With DFT (r2SCAN), we obtain for Al3Zn5Y2 (Ibam) a ⟨q_Bader⟩(Y) of 1.64 e, a ⟨q_Bader⟩(Zn) of -1.10 e and a ⟨q_Bader⟩(Al) of 0.74 e.
Calculations on ZnCeGe (P63/mmc) with DFT (r2SCAN) yield a ⟨q_Bader⟩(Ce) of 1.45 e, a ⟨q_Bader⟩(Zn) of -0.27 e and a ⟨q_Bader⟩(Ge) of -1.18 e.
With r2SCAN+rVV10, we obtain for Ca3Rb4Cl10 (I4/mmm) a ⟨q_Bader⟩(Rb) of 0.89 e, a ⟨q_Bader⟩(Ca) of 1.58 e and a ⟨q_Bader⟩(Cl) of -0.83 e.
Calculations on TiHf4N4 (I4/m) with DFT (r2SCAN) yield a ⟨q_Bader⟩(Hf) of 1.74 e, a ⟨q_Bader⟩(Ti) of 1.06 e and a ⟨q_Bader⟩(N) of -2.00 e.
Calculations on Bi2Te4O11 (P21/c) with DFT (r2SCAN) yield a ⟨q_Bader⟩(Bi) of 2.07 e, a ⟨q_Bader⟩(Te) of 2.39 e and a ⟨q_Bader⟩(O) of -1.25 e.
With DFT (r2SCAN), we obtain for Nb2YCaO7 (Imma) a ⟨q_Bader⟩(Ca) of 1.62 e, a ⟨q_Bader⟩(Y) of 2.28 e, a ⟨q_Bader⟩(Nb) of 2.73 e and a ⟨q_Bader⟩(O) of -1.34 e.
Calculations on Hg2MgCs2Te4 (C2/m) with r2SCAN+rVV10 yield a ⟨q_Bader⟩(Cs) of 0.76 e, a ⟨q_Bader⟩(Mg) of 1.63 e, a ⟨q_Bader⟩(Hg) of 0.12 e and a ⟨q_Bader⟩(Te) of -0.85 e.
Calculations on In2Cs3I5Br2 (I4/mmm) with r2SCAN+rVV10 yield a ⟨q_Bader⟩(Cs) of 0.86 e, a ⟨q_Bader⟩(In) of 0.94 e, a ⟨q_Bader⟩(I) of -0.59 e and a ⟨q_Bader⟩(Br) of -0.75 e.
With r2SCAN+rVV10, we obtain for C12H19BiCl2N2 (P-1) a ⟨q_Bader⟩(N) of -1.10 e, a ⟨q_Bader⟩(H) of 0.04 e, a ⟨q_Bader⟩(C) of 0.10 e, a ⟨q_Bader⟩(Bi) of 1.55 e and a ⟨q_Bader⟩(Cl) of -0.70 e.
With DFT (r2SCAN), we obtain for alpha-thorium dicarbide a ⟨q_Bader⟩(Th) of 2.19 e and a ⟨q_Bader⟩(C) of -1.09 e.
Calculations on Sn4ZnNi15 (P4/mmm) with DFT (r2SCAN) yield a ⟨q_Bader⟩(Ni) of -0.17 e, a ⟨q_Bader⟩(Zn) of 0.31 e and a ⟨q_Bader⟩(Sn) of 0.58 e.
With r2SCAN+rVV10, we obtain for Y5RbSe8 (C2/m) a ⟨q_Bader⟩(Rb) of 0.87 e, a ⟨q_Bader⟩(Y) of 1.96 e and a ⟨q_Bader⟩(Se) of -1.33 e.
With DFT (r2SCAN), we obtain for ZnRh2La2 (P4/mbm) a ⟨q_Bader⟩(La) of 1.32 e, a ⟨q_Bader⟩(Rh) of -1.16 e and a ⟨q_Bader⟩(Zn) of -0.33 e.
With DFT (r2SCAN), we obtain for PbSb2O6-type calcium metaantimonate a ⟨q_Bader⟩(Ca) of 1.69 e, a ⟨q_Bader⟩(Sb) of 3.05 e and a ⟨q_Bader⟩(O) of -1.30 e.
With r2SCAN+rVV10, we obtain for C10H8N2O2S (P-1) a ⟨q_Bader⟩(C) of 0.10 e, a ⟨q_Bader⟩(H) of 0.06 e, a ⟨q_Bader⟩(O) of -1.26 e, a ⟨q_Bader⟩(N) of -0.20 e and a ⟨q_Bader⟩(S) of 1.45 e.
With DFT (r2SCAN), we obtain for Pd5Fe4V (P4/mmm) a ⟨q_Bader⟩(V) of 0.98 e, a ⟨q_Bader⟩(Fe) of 0.56 e and a ⟨q_Bader⟩(Pd) of -0.64 e.